Simulation summary

crystal, space group, functional, total DOS at the Fermi energy [states/eV per atom], Fermi velocity averaged over the Fermi surface [10⁵ m/s]
NbVSi₂, Cmmm, PBE, 0.656, 4.911